{"formula": "pristine (0001) facet of hexagonal-phase La2O3", "case": "surface O atom (bonded to 4 La; 0.9 Å below the adsorbate-free surface's top heavy atom) beside reacted SiMe3Cl (split into C3H9Si (on O) and Cl (on La)), coverage 0.83 per nm²", "xc": "r2SCAN on r2SCAN+rVV10 geometries", "remark": "other products may be lower; a little less sure, as it converged slowly", "Bader charge on O in the core-hole state, including the charge of the hole [e]": -0.84}
{"formula": "ZnO", "case": "Li interstitial defect paired with substitutional Ag on the Zn site, in its lowest form at each charge", "xc": "hybrid DFT (HSE06)", "remark": "not checked against measurements", "(0/+) donor level above the valence band [eV]": 0.64, "pressure coefficient of the (+1/0) transition level relative to the valence band maximum [meV/GPa]": -1, "linear pressure coefficient of E_CBM − ε(+1/0) [meV/GPa]": 17}
{"formula": "α-AlF3(01-12) at its fivefold site", "case": "ligand transfer F* + NbCl5 → Cl* + NbFCl4, which hands Cl to a top Al atom (originally bonded to 5 F), 1.92 nm² cell", "xc": "HSE06-D3(BJ)//r2SCAN+rVV10", "remark": "not checked against measurements; the ligand ends on another atom", "energy of the separated products relative to the separated reactants [eV]": 0.11}
{"formula": "bare cubic TaN(100), distorted", "case": "surface N atom (bonded to 4 Ta, and to Ta of the adsorbate; 0.4 Å above the adsorbate-free surface's top heavy atom) beside intact adsorbed Ta(NMe2)5, coverage 0.65 per nm²", "xc": "PBEsol ΔSCF on r2SCAN+rVV10 geometries", "remark": "its lab check passed, but had no case like this; the thin slab distorts; the surface is metastable, as it has a lower form; partly dissociated, with a bond stretched by over 18%; the slab is probably too thin, so it may be 0.4 eV off", "E_B(N 1s) (E_F = 0, calibrated to one experimental line) [eV]": 398.02, "nitrogen 1s core-electron binding energy shift (ΔCEBE) from the same level in the substrate [eV]": -0.62}
{"formula": "acetic acid adsorbed on α-quartz SiO2(0001) with 9.7 F per nm²", "case": "coverage 0.70 per nm², intact", "xc": "r2SCAN+rVV10", "shortest hydrogen bond donated by the adsorbate's O-H group, H···F distance [Å]": 1.99, "largest change in C–O bond distance upon adsorption [Å]": -0.016, "largest change in C–H bond distance upon adsorption [Å]": 0.006, "largest-magnitude change in C-C bond length on adsorption (signed) [Å]": -0.005}
{"formula": "amorphous 3:1:2 indium-gallium-zinc oxide", "case": "O atom (bonded to 2 In and 1 Ga; to 2 In, 1 Ga and 1 Zn without the defect; 2.37 Å from the defect) at an O vacancy (charge +2; the missing O was bonded to 2 In and 1 Zn; nearest metals Zn at 2.2 Å, In at 2.3 Å, In at 2.4 Å, Zn at 2.7 Å and In at 3.0 Å)", "xc": "DFT (r2SCAN)", "remark": "not checked against measurements; a learned potential made the glass; includes a lasting rearrangement of the glass; without the cell's charged background, about 0.2 eV higher per unit of positive charge; with the core hole its sign may differ", "O 1s BE shift (initial state only) vs. mean O BE of the defect-free film [eV]": 0.45, "initial-state contribution to the O 1s binding energy shift, referenced to the same atom with no defect present [eV]": 0.35}
{"formula": "SiC", "sg": "P6_3mc", "case": "C knock-on, 4H polytype, on one of the polytype's inequivalent sites, bonded to 4 Si, 192-atom cell at 0 K, kicked along [0.45 0.55 -1 0.12], 26° from pointing at a bonded neighbour, on a line that passes 0.8 Å from the C atom 3.0 Å ahead, one trajectory after a recoil of 51.4 eV", "xc": "RPBE on r2SCAN geometries", "remark": "not checked against measurements", "stored energy of the relaxed damage [eV]": 8.58}
{"formula": "an extra V atom in amorphous Hf41Si11N48", "case": "relaxed from the largest voids, mean over sites", "xc": "RPBE on r2SCAN geometries", "remark": "not checked against measurements; a learned potential made the glass", "E_sol vs. bulk V [eV]": 0.64}
{"formula": "amorphous 1:3:6 indium-gallium-zinc oxide", "case": "Zn atom (bonded to 4 O; 2.90 Å from the defect) at an O vacancy holding one H (charge +1; as H on metal; the missing O was bonded to 4 Zn; nearest metals Zn at 2.0 Å, Zn at 2.0 Å, Zn at 2.9 Å, Zn at 2.9 Å and Zn at 3.3 Å)", "xc": "DFT (r2SCAN)", "remark": "such values missed their lab check; a learned potential made the glass; the sign means little, as η is near 1", "electric quadrupole interaction constant C_Q(⁶⁷Zn) [MHz]": 23.9, "asymmetry parameter of the nuclear quadrupole interaction": 0.94}
{"formula": "O_i near SiO2/4H-SiC on the polar (0001) and (0001̄) faces (model 3)", "case": "5.6 Å into the 4H-SiC from interface 1, the Si face, (0001), of 4H-SiC against SiO2, bonded to 1 C + 2 Si at charge +2, bonded to 4 Si at charge -2", "xc": "TASK", "remark": "one site in one model; one charge is only metastable; its depth differs with its charge; the same calculation in HSE06 missed its lab check", "E_t − E_v (+2/+1), 4H-SiC [eV]": -0.47}
{"formula": "acid hydrolysis of the Si–O bond in the SiO2 cluster model Si(OH)3-OSi(OH)3 by aqueous H3O⁺", "case": "6 further explicit waters, etchant at 1 mol/L, associative path", "xc": "ωB97M-V/C-PCM//B3LYP-D4", "remark": "this method missed its lab check; the change with temperature is unreliable; a lower path may exist; probably too high, as the hydronium must stay beside the bond", "log10 of the pseudo-first-order Eyring rate constant per bond in s⁻¹ at 80 °C and 1 mol/L etchant": -0.7, "log10 of the pseudo-first-order Eyring rate constant per bond in s⁻¹ at 160 °C and 1 mol/L etchant": -0.2}
{"formula": "C", "sg": "Fd-3m", "case": "substitutional S, net spin 0 μB at charge +2 and 1 μB at charge +1", "xc": "hybrid DFT (HSE06)", "remark": "such values missed their lab check", "relaxation energy in charge state +2, from the equilibrium geometry of charge state +1 [eV]": 0.54, "S (q = +2, from the q = +1 geometry)": 7.3, "effective vibrational energy ħΩ of the charge +2 state along the +2/+1 configuration coordinate [meV]": 73, "relaxation energy in charge state +1, from the equilibrium geometry of charge state +2 [eV]": 0.42, "S (q = +1, from the q = +2 geometry)": 6.6, "effective vibrational energy ħΩ of the charge +1 state along the +2/+1 configuration coordinate [meV]": 63}
{"formula": "ZrCl4 adsorbate on a GaN(10-10) slab whose top Ga each carry one F and whose top N each carry one H", "case": "coverage 1.01 per nm², reacted: ZrFCl4 (with F from the surface, on F and Ga)", "xc": "HSE06-D3//r2SCAN+rVV10", "remark": "not checked against measurements; other products may be lower", "reactive adsorption energy from the gas (negative if exothermic) [eV]": -1.83}
{"formula": "RuAl", "sg": "Pm-3m", "case": "rhenium atoms randomly occupying aluminum lattice sites, 2.8 per 100 lattice sites, or 6% of the Al sites, atoms at rest, averaged over directions", "xc": "LDA + Kubo-Greenwood on PBEsol geometries", "residual electrical resistivity [μΩ·cm]": 17.0, "specific residual resistivity of the defects ρ_0/c [μΩ cm per % of sites]": 6.0}
{"formula": "freestanding ZrO2 membrane with (101) faces and 6 cation layers, derived from the tetragonal P42/nmc polymorph", "case": "indexed on a 3.6 × 3.6 × 5.2 Å cell, bare, doped with 2 Nd for Zr and 1 O vacancy per 45 Å² cell, dopants in the second cation layer", "xc": "PBEsol on r2SCAN+rVV10 geometries", "remark": "not checked against measurements", "Nd incorporation energy from hexagonal Nd2O3 with monoclinic ZrO2 formed [eV per Nd]": -0.556, "change in E_vac(dopant side) − E_vac(far side) due to doping [eV]": -1.11}
{"formula": "alpha-Al2O3", "sg": "R-3c", "case": "Hf on Al's site next to N on O's site, charge -1, spin 1/2, about C1 symmetry, nucleus: O with 3 Al at 1.81 to 2.05 Å and 1 Hf at 2.21 Å, 2.21 Å from the atom with the most spin", "xc": "PBEsol on HSE06 geometries", "remark": "the sign means little, as η is near 1", "¹⁷O C_Q [MHz]": 2.24}